DFT results

With DFT (PBE), we obtain for ordered GaP0.5As0.25Sb0.25 (space group No. 8) a mean atomic volume of 23.7 Å^3/atom.
Calculations on LiC12 (space group P6/mmm) with GFN1-xTB (tight binding) yield a mean atomic volume of 8.5 Å^3/atom.